amorphous SiO2 with 4.1 OH per nm², surface O atom (bonded to Si, and to Si of the adsorbate; 0.4 Å below the adsorbate-free surface's top heavy atom) beside the adsorbed product of the step O-H* + Si(nPr)Cl3 → O-Si(nPr)Cl2* + HCl, coverage 0.69 per nm² by r²SCAN+rVV10 (remark: one small patch, and a learned potential made the glass; the surface is metastable, as it has a lower form; the product may have lower forms) => r(O-Si) 1.61 angstrom, surface–adsorbate O–Si bond length 1.61 angstrom